{"formula": "SiO2 on 4H-SiC(11-20)", "case": "O atom (bonded to 2 Si at 1.65 to 1.68 Å with an angle of 121°; 4.9 Å from the defect's centre; 0.7 Å into the amorphous SiO2 from the interface) at an O vacancy (charge 0; 0.6 Å into the amorphous SiO2 from the interface) in a stack", "xc": "PBEsol ΔSCF on HSE06 geometries", "remark": "atoms' shifts narrowly missed their lab check; one small model of the interface", "O 1s binding energy shift relative to the average inside the defect-free amorphous SiO2 [eV]": -0.55, "initial-state contribution to the O 1s core-level shift relative to the mean line position inside defect-free amorphous SiO2 [eV]": 0.45, "ΔBE(O 1s), final-state component, w.r.t. avg. BE inside defect-free a-SiO2 [eV]": -1.00}
{"formula": "OH-terminated amorphous Al2O3 (7.2 OH nm⁻²)", "case": "reaction [C4H11O3Si]* + Mo(CO)6 → [C4H11O3Si]Mo(CO)5* + CO at a full inhibitor layer of butyltrihydroxysilane (bound by Si(nBu)(OH)3 + OH* → SiC4H11O3* + H2O; 3.6 per nm²), less one molecule per cell,, cell footprint 1.11 nm², gas pressure set to 10 Pa", "xc": "transition-state theory on r2SCAN+rVV10", "remark": "not checked against measurements; one patch of a glass that a learned potential made; the reference layer relaxed to a lower form; the slab has a lower form; with estimated vibrations", "log10(net TOF / s⁻¹) at 150 °C, without competing reactions": -8.9, "log10(net TOF / s⁻¹) at 250 °C, without competing reactions": -7.2, "log10(net TOF / s⁻¹) at 350 °C, without competing reactions": -6.0}
{"formula": "non-crystalline Si3N4 with areal densities of 4.3 fluorine atoms/nm² and 4.3 NH groups/nm²", "case": "etch step (*N)SiF3 + H(g) → *N• + SiHF3(g) (H• breaking the last Si-N back bond, from the Si side; once the site has reacted with 2 HF), at a site with one Si that starts bonded to F at 1.57, F at 1.58, F at 1.58 and N at 1.67 Å, whose 1.67 Å bond breaks, 1.16 nm² cell", "xc": "rev-vdW-DF2//r2SCAN+rVV10", "remark": "not checked against measurements; one patch of a glass that a learned potential made; one site of one small amorphous model; the surface is metastable, as it has a lower form", "E_ads = E(surface + reactant) − E(surface) − E(reactant) [eV]": -0.05}
{"formula": "the reaction Ti(N(CH3)2)2(HCl)(NH)* → Ti(N(CH3)2)2(NH)* + HCl* on N/Ti-terminated TiN(100)", "xc": "harmonic transition-state theory on optB88-vdW//rev-vdW-DF2", "remark": "the same calculation in rev-vdW-DF2 missed its lab check on barriers; only an estimate, as no saddle converged; a reactant or product has no intact minimum; further bonds break past the saddle", "log10 of the rate constant of the forward reaction in s⁻¹ at 200 °C": 11.5, "log10 of the rate constant of the forward reaction in s⁻¹ at 300 °C": 11.9, "log10 of the rate constant of the forward reaction in s⁻¹ at 400 °C": 12.3}
{"formula": "nickel monoaluminide", "sg": "Pm-3m", "case": "bound S–vacancy pair, with the vacancy on the Al site,, S coordinated by 8 Ni and 6 Al, vacancy formation energy included, S referenced to S2 gas and removed Al to elemental Al", "xc": "PBEsol on rescaled r2SCAN geometries", "remark": "not checked against measurements", "dissolution energy neglecting zero-point vibrations [eV]": 1.41, "ΔE_sol (with r2SCAN ZPE correction) [eV]": 1.40}
{"formula": "H-passivated Si(110) with a single H bonded to every outermost Si atom", "case": "MoO2Cl2 adsorbed, slab cell with a surface area of 1.25 nm²", "xc": "r2SCAN+rVV10", "remark": "not checked against measurements", "molecular E_ads, negative for exothermic adsorption [eV]": -0.35}
{"formula": "gas-phase dissociative electron attachment e⁻ + BCl2(OPh) → BCl2⁻ + OPh", "xc": "ωB97M-V//ωB97X-D3(BJ)", "remark": "not checked against measurements", "thermochemical threshold at 0 K [eV]": 3.57}
{"formula": "amorphous oxide with a metal composition of In:Ga:Zn = 2:1:3", "case": "O atom (bonded to 2 In and 2 Zn; 3.01 Å from the defect) at an O vacancy (charge +2; the missing O was bonded to 1 In, 1 Ga and 2 Zn; nearest metals Zn at 2.1 Å, Zn at 2.2 Å, In at 2.4 Å, Ga at 2.5 Å and In at 3.0 Å)", "xc": "LAK on r2SCAN geometries", "remark": "such values missed their lab check; a learned potential made the glass", "¹⁷O quadrupolar coupling constant C_Q [MHz]": 2.67}
{"formula": "missing O atom near the interface of amorphous Al2O3 with amorphous In3GaZn2O8", "case": "a-In3GaZn2O8 side of interface 2, d = 6.7 Å", "xc": "r²SCAN", "remark": "one site in one model; shallow levels aren't counted; the defect moves or rebonds away from this site; a lower structure may be missing", "thermodynamically stable charge state for all Fermi levels in the gap of amorphous In3GaZn2O8 [e]": 2}
{"formula": "amorphous oxide with a metal composition of In:Ga:Zn = 1:3:6", "case": "O atom (bonded to 3 Zn; 2.81 Å from the defect) at an O vacancy holding two H (charge 0; as two H on metals; the missing O was bonded to 1 In, 1 Ga and 1 Zn; nearest metals Ga at 2.2 Å, Zn at 2.2 Å, In at 2.3 Å, Zn at 3.3 Å and Zn at 3.5 Å)", "xc": "LAK on r2SCAN geometries", "remark": "such values missed their lab check; a learned potential made the glass", "¹⁷O quadrupolar coupling constant C_Q [MHz]": 4.21}
{"formula": "gaseous Co(PF3)3", "case": "name: tris(trifluorophosphine)cobalt", "xc": "ωB97M-V without VV10//ωB97X-D3(BJ)", "remark": "not checked against measurements", "rotationally averaged electronic polarisability in the static limit [Å³]": 15.4}
{"formula": "reaction Al(CH3)2(Cp)* → Al(CH3)(Cp)* + CH3* on Al/Ir-terminated IrAl(110)", "xc": "rev-vdW-DF2", "remark": "this method missed its lab check; close to its periodic image, so may depend on the cell's size", "activation energy from the adsorbed reactant [eV]": 0.32, "transition-state energy referenced to the vapor-phase reactant [eV]": -2.75}
{"formula": "amorphous Ga2O3", "case": "O vacancy (charge +1; the missing O was bonded to 3 Ga; nearest metals Ga at 1.8 Å, Ga at 1.9 Å, Ga at 2.6 Å, Ga at 3.1 Å and Ga at 3.5 Å)", "xc": "LAK on r2SCAN geometries", "remark": "not checked against measurements; a learned potential made the glass; this form is never the stable one in HSE06", "second-moment width √M_2 of the full In, Ga and H ESR hyperfine envelope [mT]": 106.9, "root-mean-square width of the entire electron spin resonance spectrum arising from indium, gallium and hydrogen hyperfine interactions (neglecting the nucleus that broadens it most) [mT]": 14.4, "normalized participation ratio of the spin density (~180-atom cell)": 0.035}
{"formula": "orthorhombic-phase (100) Hf0.5Zr0.5O2 on top of a-SiO2", "case": "model's 36 Si atoms bonded to four O in the amorphous SiO2 in a stack", "xc": "PBEsol on HSE06 geometries", "remark": "atoms' shifts narrowly missed their lab check; one small model of the interface; the alloy is an ordered stand-in; the frozen core made Si's shifts 12% too large in test molecules", "avg. initial-state Si 2p CLS vs. mean BE in the a-SiO2 interior [eV]": -0.07, "min. initial-state Si 2p CLS (vs. a-SiO2 interior average) [eV]": -0.56, "max initial-state ΔE_B(Si 2p) relative to the average E_B inside the amorphous SiO2 [eV]": 0.42}
{"formula": "adsorbed indium cluster of 6 atoms on clean monoclinic HfO2(-111)", "case": "lowest-energy structure found, unreacted with the surface", "xc": "HSE06+D3(BJ)//r2SCAN+rVV10", "remark": "the same calculation in r2SCAN+rVV10 missed its lab check; a larger cell may hold a lower, longer shape; the program warned about an electronic state; the flat form isn't level", "island binding energy per atom with respect to well-separated adatoms (> 0 if bound) [eV]": 0.69, "per-atom atomisation energy of the adsorbed cluster into gas-phase atoms, leaving the clean slab [eV]": 2.13, "fragmentation energy into adsorbed clusters of 4 and 2 atoms [eV]": 1.36}
{"formula": "(001)-(2×1) surface of Ge, clean away from the reaction site", "case": "reaction GeH2* → GeH* + H* (decomposition of an adsorbed fragment; the group's H moves to a surface Ge atom that is two bonds from its site) bridging the two atoms of one dimer (Ge and Ge), lateral cell area of 2.56 nm²", "xc": "HSE06-D3(BJ)//r2SCAN+rVV10", "remark": "r2SCAN+rVV10 missed its lab check on barriers", "activation energy E_a [eV]": 1.14, "reverse reaction barrier [eV]": 1.21}